{"formula": "rutile CoF2", "case": "-3.6% isotropic strain within the (001) plane", "xc": "r²SCAN", "remark": "doubtful", "computed band gap [eV]": 1.65}